formula & symmetry & functional & remark & highest phonon wavenumber at q = 0 (without LO–TO splitting) [1/cm] \\
\hline
Bi2O4Sr3Te2 & R-3m & rVV10 & without LO-TO splitting & 386 \\